[optB88-vdW//rev-vdW-DF2] the reaction Mo(PhMe)2* → Mo(cyclo[C(CH2)CHCHCHCHCH])(PhMe)* + H* on Mo(110) precovered with 9.1 O per nm², 1.75 nm² cell (remark: this method puts whole depositions too far uphill; includes a transfer of charge that depends on the cell, and is probably overstated): energy change of the surface reaction, each species adsorbed on its own = -1.13 eV
[r²SCAN-D4/SMD//B3LYP-D4] attack of OH⁻ in water that breaks the Si-Si bond (SiH2-SiH2) of cyclic SiH2(SiH2)4 (an a-Si cluster model), with 3 extra explicit water molecules and 1 M etchant, via an associative route (remark: this method missed its lab check): Gibbs free energy change from the separated reactants to the product complex at 25 °C = -76.6 kJ mol⁻¹
[r²SCAN+rVV10] initially bare Cu2O(111), after replacing 0.8 O per nm² by 2 Cl each, 1.24 nm² cell (remark: a rebuilt layer, which a real surface needn't reach; its electronic state is in doubt): average Bader charge before modification on lifted surface Cu bonded to 2 added Cl = 0.32 e, mean Bader charge after the modification, lifted surface Cu bonded to 2 Cl of the added atoms = 0.51 e
[rev-vdW-DF2] atomic H adsorbed on Ir(211) precovered with 1.6 (MeCp) per nm², 1.82 nm² cell: shortest H-Ir distance (adsorbate H, surface Ir) = 1.79 angstrom
[r²SCAN+rVV10] MgSiO3 with an amorphous structure, one He atom, at one cell's bottleneck, in a ring of 3 Mg, 1 Si and 4 O atoms, centred 2.02 Å from the nearest atom of the undisturbed glass, closest contact He to O 2.15 Å, at the transition state (remark: a learned potential made the glass): largest harmonic wavenumber of the guest species with the host immobilized = 640 1/cm, 2nd highest harmonic frequency of the guest (host atoms fixed) = 440 1/cm
[DFT (r2SCAN)] monoclinic ZrO2 (P21/c), Mg on Zr's site next to N on O's site, charge +3, on the O site with 3 Zr at 2.05 to 2.16 Å, atom: O with 1 N at 1.28 Å, 1 Mg at 2.24 Å and 2 Zr at 2.44 to 2.59 Å, 1.3 Å from the defect: ground-state partial charge on oxygen from Bader analysis = -0.74 e, change in O Bader charge relative to the perfect crystal = 0.56 e
[transition-state theory with Eckart tunneling on r²SCAN-D4//ωB97X-D3(BJ)] the gas-phase oxygen transfer Co(CH2CHCH2)(CO)2 + N2O → CoO(CH2CHCH2)(CO)2 + N2 (remark: the same calculation in ωB97M-V missed its lab check on rates; needs a change of spin, so may be far slower; another path, which needs no crossing of spins, may set the rate; a far lower saddle may exist): log10 k (k in cm³ molecule⁻¹ s⁻¹, 100 °C, triplet path, high-pressure limit) = -29.0, log10 k (k in cm³ molecule⁻¹ s⁻¹, 200 °C, triplet path, high-pressure limit) = -25.5, log10 k (k in cm³ molecule⁻¹ s⁻¹, 300 °C, triplet path, high-pressure limit) = -23.2, log10 k (k in cm³ molecule⁻¹ s⁻¹, 400 °C, triplet path, high-pressure limit) = -21.5
[rev-vdW-DF2 on r²SCAN+rVV10 geometries] La2Si2O7 with an amorphous structure, reaction Si-O + H2S → Si-SH + H-O of one molecule with one Si-O bond, at one typical bond (remark: barely checked against measurements; a learned potential made the glass; probably about 0.2 eV too low, to judge by coupled cluster on molecules; the search is unsure in glasses with a metal; many such bonds gave no path; a higher saddle may lie on the way; includes the molecule's move from another atom, where it may react more easily): activation energy E_a from the lowest-energy pre-reaction state at the bond = 0.85 eV
[hybrid DFT (HSE06)] wurtzite GaN (P63mc), Be on Ga's site next to a vacancy of Ga, net spin 2 μB at charge +2 and 1 μB at charge +1 (remark: the same atoms are lower as another defect): configuration-coordinate difference ΔQ between the q = +2 and q = +1 equilibrium geometries = 1.99 amu^½ Å, peak atomic displacement for the +2/+1 charge-state pair = 0.20 angstrom
[r²SCAN with semicore states] non-crystalline Ga-Zn oxide of metal composition Ga:Zn = 5:1, O atom (bonded to 3 Ga at 1.85 to 2.02 Å), quenched structure 7, no defects (remark: such values missed their lab check; a learned potential made the glass): ¹⁷O NMR quadrupolar coupling parameter C_Q = 6.64 MHz
[DFT (r2SCAN)] Mo3Si (Pm-3n, cubic), rhenium substituting for molybdenum (ReMo), element-rich limits at μ_i = μ_i(pure element) or where a vacancy formation energy reaches zero, other compounds neglected (remark: not checked against measurements): solution energy of Re under Mo-rich conditions, relative to bulk Re = 0.42 eV, solution energy of Re under Si-rich conditions, relative to bulk Re = -0.02 eV
[r²SCAN+rVV10//rev-vdW-DF2] the reaction HfHCp(NH)Cl* → HfHCp(NH)* + Cl* on Hf/N-terminated HfN(100) (remark: the same calculation in rev-vdW-DF2 missed its lab check): forward activation barrier from the adsorbed reactant = 0.26 eV